Simulation summary

Formula & Symmetry & Case & Method & Remark & Result \\
\hline
isolated neutral Tc–Cd diatomic system & - & lowest electronic state found, classical scattering by the repulsive part of the potential, by centre-of-mass energy & scalar-relativistic ωB97M-V & not checked against measurements & momentum-transfer cross section (at 100 eV) 5.11 Å²; momentum-transfer cross section (at 300 eV) 3.21 Å²; momentum-transfer cross section (at 1000 eV) 1.84 Å²; momentum-transfer cross section (at 3000 eV) 1.01 Å² \\
a parallel bilayer of InSe in AbbA BccB stacking & - & at -4% biaxial strain, sites lettered from the bottom, anions in capitals & optB86b-vdW & not checked against measurements; sensitive to the choice of valence shells & interlayer spacing between the facing atomic planes 3.088 Å \\
the gas-phase reaction Mo(N(CH3)2)4 + SiH3OH → Mo(N(CH3)2)3(OSiH3) + HN(CH3)2 & - & second reactant: a molecular model of a lone silanol, in its smallest model; surface modeled: silica & ωB97X-D3(BJ) & - & reaction entropy at 298 K and 1 bar 20.1 J/(mol K); zero-point contribution to the reaction enthalpy 6.8 kJ/mol \\
amorphous Al$_2$O$_3$ surface with OH groups at a density of 7.2 nm⁻², following the adsorption step Ru(PhEt)(Et-chd) + O-H* → O-Ru(PhEt)(Et-chd·H)* & - & reaction Ru(PhEt)(Et-chd·H)* + H2 → RuH(PhEt)* + Et-chd·H2, 1.11 nm² cell, gas at 10 Pa & transition-state theory on HSE06-D3(BJ)//r2SCAN+rVV10 & not checked against measurements; a higher saddle may lie on the way; a lower path may exist; its electronic state is in doubt; one patch of a glass that a learned potential made; the slab has a lower form; with estimated vibrations & log10 of the net rate per site in s⁻¹, ignoring competing reactions (150 °C) -13.5; log10 of the net rate per site in s⁻¹, ignoring competing reactions (250 °C) -10.2; log10 of the net rate per site in s⁻¹, ignoring competing reactions (350 °C) -7.9; log10 of the net rate per site in s⁻¹, ignoring competing reactions (450 °C) -6.3 \\
α-cristobalite SiO2(101) with 4.9 single silanols per nm² & - & Sn atom (in C6H20HfN3O3Sn; bonded to O and 3 N) of the adsorbed product of the step Hf-O-H* + Sn(NMe2)4 → Hf-O-Sn(NMe2)3* + HNMe2 (earlier: HfCl4 binds at O-H and loses Cl as HCl, then H2O replaces the grafted group's Cl with OH, releasing HCl (three times)), coverage 0.61 per nm² & PBEsol ΔSCF on r2SCAN+rVV10 geometries & not checked against measurements; the product may have lower forms & core-level Sn 3d5/2 binding-energy shift (relative to Sn bonded to 4 N in gaseous Sn(NMe2)4) 0.85 eV \\
the reaction BH* → B* + H* on Ru(10-15) & - & - & harmonic transition-state theory on r2SCAN+rVV10//rev-vdW-DF2 & the same calculation in rev-vdW-DF2 missed its lab check on barriers & log10 of the forward rate constant in s⁻¹ (200 °C) 11.8; log10 of the forward rate constant in s⁻¹ (300 °C) 12.0; log10 of the forward rate constant in s⁻¹ (400 °C) 12.2; log10 of the backward rate constant in s⁻¹ (300 °C, per site at unit coverages) 9.2 \\
an O vacancy in amorphous In-Ga-Zn oxide (In:Ga:Zn = 2:3:1) & - & 174-atom sample no. 2 & HISS + transition-state theory with r2SCAN prefactors & a learned potential made the glass; not checked against measurements; the highest saddle's energy is only estimated; corrected for the glass's own relaxation & activation energy of the defect's diffusivity (charge +2, 100 to 400 °C) 2.23 eV; log10 of the diffusivity's Arrhenius prefactor in cm²/s (charge +2, 100 to 400 °C) -1.1 \\
baddeleyite-type hafnia & - & C interstitial defect, charge +1, spin 1/2, about C1 symmetry & PBEsol on HSE06 geometries & - & net spin on all the C atoms 0.54 electrons; net spin on all the Hf atoms 0.14 electrons; net spin on all the O atoms 0.32 electrons \\
amorphous InGaZnO$_4$ quenched at 3 K/ps & - & O atom (bonded to 3 In and 1 Zn; 3.26 Å from the defect) at interstitial H (charge -1; as a hydroxyl; nearest metals Ga at 2.4 Å, Zn at 2.6 Å, Ga at 2.6 Å, In at 2.7 Å and In at 2.9 Å) & LAK on r2SCAN geometries & such values missed their lab check; a learned potential made the glass; metals trap two of the electrons, and in HSE06 such forms are almost never as stable as charge +1; includes a lasting rearrangement of the glass & quadrupole coupling C_Q of ¹⁷O -1.71 MHz \\
clean Cu(111) surface & - & reaction tBuCOOH → O2CtBu* + H* (by O-H scission; tBuCOOH = pivalic acid), 0.88 nm² cell & r2SCAN+rVV10 & not checked against measurements & reaction energy (from the separated reactants to the adsorbed products) -1.30 eV \\
LaPdHg & P-62m & r2SCAN structure & r2SCAN+SOC + Boltzmann transport with a constant mean free path & the same calculation in r2SCAN missed its lab check & ordinary weak-field Hall coefficient at 295 K (negative if electron-like) (field along a) -0.435 ×10⁻¹⁰ m³/C; ordinary weak-field Hall coefficient at 295 K (negative if electron-like) (field along c) 5.21 ×10⁻¹⁰ m³/C; ordinary weak-field Hall coefficient at 295 K (negative if electron-like) (averaged over directions) 1.45 ×10⁻¹⁰ m³/C \\
SiIOCH(CH$_3$)$_2$_ads → SiOCH(CH$_3$)$_2$_ads + I_ads on silicon-terminated TiSi$_2$(111) with the C54 structure & - & - & rev-vdW-DF2 & this method missed its lab check; no saddle, as the path falls straight to the products & energy of the proposed path's top above the adsorbed reactant 0.31 eV \\
non-crystalline In–Ga–Zn oxide with [In]:[Ga]:[Zn] = 3:1:2 & - & 12 Ga atoms, defect-free, quenched sample 2 & HSE06 on r2SCAN geometries & such values missed their lab check; a learned potential made the glass & mean size of the quadrupole coupling C_Q of ⁷¹Ga (over all) 18.1 MHz; mean size of the quadrupole coupling C_Q of ⁷¹Ga (over the 6 bonded to 4 O) 19.2 MHz; mean size of the quadrupole coupling C_Q of ⁷¹Ga (over the 5 bonded to 5 O) 16.5 MHz \\
adsorbed layer of CHC on Si-terminated CoSi$_2$(111) & - & 1.12 nm² cell & rev-vdW-DF2 & not checked against measurements & mean formation energy per adsorbate (8.1 per nm², against CH4(g) and H2(g)) 3.65 eV \\
5-atom Bi cluster on Si(100)-(2×1):H with one H on each dimer atom & - & lowest form found, unreacted with the surface & rev-vdW-DF2 & the same calculation in r2SCAN+rVV10 missed its lab check; rests on an intact structure that is metastable against reacting with the surface & binding energy per atom against isolated adatoms (positive if bound) 1.94 eV; energy to detach one atom as an isolated adatom 1.46 eV; energy to split into adsorbed clusters of 3 and 2 atoms 2.24 eV \\
polar orthorhombic Hf$_{0.5}$Zr$_{0.5}$O$_2$ (space group 29) with cation-site Y at 6.25% and compensating O vacancies on 1.56% of the O sublattice & - & clamped to the polar phase's (111) plane at +3% biaxial strain, in its own lowest orientation, one quasi-random Hf15Zr15Y2O63 cell & r2SCAN+rVV10 & not checked against measurements & shortest edge of the pseudocubic cell 5.124 Å; middle edge of the pseudocubic cell 5.137 Å; longest edge of the pseudocubic cell 5.323 Å \\
Mo (molybdenum) & Im-3m & B_i at the ⟨100⟩ edge dislocation, Burgers vector ⟨100⟩, line along ⟨011⟩, glide plane (011), one defect per 8.9 Å of line & DFT-PBEsol & - & distance from B to its nearest atom (at the core) 2.3 Å; Löwdin charge of B (at the core) -0.89 e; distance of its best site from the core's centre 1.0 Å; excess Voronoi volume of its best site in the clean core 12.2 % \\
I substituting for one Si atom in the top layer of the Co/Si-terminated CoSi(100) surface & - & I relaxes off the site & r2SCAN+rVV10 on rescaled rev-vdW-DF2 geometries & the same calculation in rev-vdW-DF2 missed its lab check on pure metals; the slab may have a lower magnetic state & segregation energy (from the like site 4.4 Å deep, negative if this site is favored) -6.26 eV \\
the reaction AlH(iPr-amd)* → AlH* + iPr-amd* on Al-terminated θ-CuAl2(001) & - & iPr-amd: N,N'-diisopropylacetamidinate & harmonic transition-state theory on optB88-vdW//rev-vdW-DF2 & the same calculation in rev-vdW-DF2 missed its lab check on barriers; the saddle has no imaginary mode on a rigid slab & log10 of the forward rate constant in s⁻¹ (200 °C) 0.9; log10 of the forward rate constant in s⁻¹ (300 °C) 3.1; log10 of the forward rate constant in s⁻¹ (400 °C) 4.6; log10 of the backward rate constant in s⁻¹ (300 °C, per site at unit coverages) 2.8 \\
adsorbate-free Si(100) with dimers buckled in a p(2×2) pattern relative to a-SiO$_2$ (OH coverage 4.1 nm⁻²) & - & initial uptake of B2H6 with no inhibitor, precursor at 10 Pa & transition-state theory on optB88-vdW//r2SCAN+rVV10 (no better than guessing on published processes) & r2SCAN+rVV10 missed its lab check on sticking probabilities; first steps on ideal surfaces, not a film's selectivity; one patch of a glass that a learned potential made; the limits are for a further step that takes 1 s or no time; the slab has a lower form; this approach missed its lab check on selectivity; uptake on bare Si may be too low & lower limit of log10 of the uptake rate on bare Si over that on SiO2 (400 °C) 3.5; lower limit of log10 of the uptake rate on bare Si over that on SiO2 (500 °C) 1.5; lower limit of log10 of the uptake rate on bare Si over that on SiO2 (600 °C) -0.1; upper limit of log10 of the uptake rate on bare Si over that on SiO2 (400 °C) 6.2; upper limit of log10 of the uptake rate on bare Si over that on SiO2 (500 °C) 5.3; upper limit of log10 of the uptake rate on bare Si over that on SiO2 (600 °C) 4.7 \\
H$_3$PO$_4$-induced splitting of the Si–N bond in a water-solvated silicon nitride cluster (Si(NHSiH$_3$)(NH$_2$)$_2$-NH$_2$) & - & 3 further explicit waters, etchant at 1 mol/L, associative path & LC-ωPBE-D3(BJ)/SMD//B3LYP-D4 & this method missed its lab check; in ωB97M-V/SMD it lies below a neighboring minimum, so is no barrier from that side & Gibbs energy of the second transition state relative to the separated reactants (2 H transfers, 25 °C) -28.0 kJ/mol \\
Ga vacancy near the interface of Al2O3 on GaN(0001) & - & 6.1 Å into the GaN from interface 1, the Ga face, (0001), of GaN against Al2O3, at a site bonded to 4 N, Fermi level at the VBM of GaN, against α-Ga & DFT (r2SCAN) & one site in one model; a broken-symmetry spin state; not checked against measurements & formation energy (charge +1) 7.40 eV \\
the gas-phase dissociative electron attachment e⁻ + SnMe3(acac) → SnMe3 + acac⁻ & - & acac: acetylacetonato & PBE0-D3(BJ)//ωB97X-D3(BJ) & not checked against measurements & thermochemical threshold energy at 0 K 0.46 eV \\
PtAl$_2$ (platinum dialuminide) & Fm-3m & Al self-interstitial & RPBE + dilute-defect thermodynamics & not checked against measurements & effective formation energy at low temperature (stoichiometric crystal) 0.60 eV \\
AuCu3-type ScIn$_3$ & - & - & r2SCAN + Boltzmann transport with electron-phonon scattering & this method missed its lab check on Hall coefficients for a constant mean free path & ordinary weak-field Hall coefficient at 295 K (negative if electron-like) -3.79 ×10⁻¹⁰ m³/C; phonon-limited Hall mobility at 295 K 25 cm²/(V s) \\
3C-silicon carbide & F-43m & Cl dopant on a C site, in its lowest form at each charge & hybrid DFT (HSE06) & not checked against measurements & change in formation energy at a hydrostatic volume change of -1.5% (charge +2, Fermi level at the valence band top) 232 meV; change in formation energy at a hydrostatic volume change of +1.5% (charge +2, Fermi level at the valence band top) -229 meV; change in formation energy at -2% biaxial strain in the (001) plane (charge +2, Fermi level at the valence band top) 556 meV; change in formation energy at +2% biaxial strain in the (001) plane (charge +2, Fermi level at the valence band top) -131 meV; change in formation energy at -1% strain under uniaxial stress along [110] (charge +2, Fermi level at the valence band top) 242 meV; change in formation energy at +1% strain under uniaxial stress along [110] (charge +2, Fermi level at the valence band top) -32 meV \\
gaseous N,N'-di-tert-butylacetamidine (HtBu-amd) & - & C atom (bonded to 3 H and C; C-C 1.53 Å; the 2nd highest in binding energy of 3 such; one of 3 alike), isolated molecule & r2SCAN ΔSCF on r2SCAN+rVV10 geometries & - & core-level C 1s binding energy (from the vacuum level, calibrated to one measured line) 289.90 eV; core-level C 1s binding-energy shift (relative to C bonded to 4 H in gaseous CH4) -0.94 eV; initial-state part of the C 1s shift (relative to C bonded to 4 H in gaseous CH4) 0.00 eV; final-state (screening) part of the C 1s shift (relative to C bonded to 4 H in gaseous CH4) -0.94 eV \\
polar orthorhombic ZrO$_2$ (space group 29) with cation-site Sc at 6.25% and compensating O vacancies on 1.56% of the O sublattice & - & (111) film at +2% biaxial strain, one quasi-random Zr30Sc2O63 cell, single domain, axis 1 the long one and 3 along the polarization as counted from fluorite & r2SCAN+rVV10 & not checked against measurements & piezoelectric constant e33 -1.33 C/m²; piezoelectric constant e31 -2.26 C/m²; piezoelectric constant e32 -2.02 C/m²; piezoelectric constant e15 -0.31 C/m²; piezoelectric constant e24 0.80 C/m² \\
the reaction CH* → C* + H* on Si-terminated HfSi(210) (axes b < c < a) & - & - & rev-vdW-DF2 & - & C-H distance in the transition state (breaking bond) 1.79 Å; magnitude of the transition state's imaginary frequency (rigid slab) 1083 cm-1; net Bader charge on the adsorbate in the transition state -1.86 e; zero-point correction to the forward barrier -0.13 eV \\
gaseous MoO2(OH) & - & name: hydroxodioxomolybdenum & r2SCAN-D4//ωB97X-D3(BJ) & not checked against measurements & vertical ionization energy 9.15 eV; adiabatic ionization energy 8.87 eV; vertical electron affinity 1.42 eV; adiabatic electron affinity 1.66 eV; anion vertical detachment energy 1.74 eV \\
clean (100) surface of TiN & - & reaction Ru(tmm)(CO)3 → C7H5O3Ru* + H* (by C-H scission, with the H going to the surface's N; Ru(tmm)(CO)3 = tricarbonyl(trimethylenemethane)ruthenium), 1.16 nm² cell & rev-vdW-DF2//r2SCAN+rVV10 & not checked against measurements & reaction energy (from the separated reactants to the adsorbed products) 0.39 eV \\
tin-doped HfO$_2$, orthorhombic, space group Pbcn (No. 60), 37.5% cation-site doping & - & stress-free, one quasi-random Hf20Sn12O64 cell & DFT (r2SCAN) & not checked against measurements & shortest edge of the pseudocubic cell 4.863 Å; middle edge of the pseudocubic cell 5.216 Å; longest edge of the pseudocubic cell 5.731 Å \\